DFT results

Ga$_6$AlN$_7$ (C2/m) by PBE (remark: doubtful) => hole mass (harmonic mean over directions) 0.731 m_e